Computed values

r2SCAN with HSE06 band edges gives interstitial Li in Ga3O3(PO4) (R3m) (in the growth that favours it most) a formation energy (E_F = E_g/2) of 0.19 eV. r2SCAN+rVV10 with HSE06 band edges predicts that a C vacancy (V_C) in C4H4CaO6 (C2/c) (at (0.17, 0.19, 0.78), Wyckoff 8f, μ_i from equilibrium with the crystal's decomposition phases) (remark: further charges may be stable) has a formation energy (E_F = E_g/2) of 0.43 eV.